Computed values

r²SCAN predicts that a (001)-oriented MnMoTa4 surface (P4/mmm, tetragonal) (spin-restricted) has a surface energy σ of 3.28 J m⁻².

r²SCAN predicts that a (001)-oriented Al6CuLa surface (P4/mmm, tetragonal) has a surface energy σ of 1.10 J m⁻².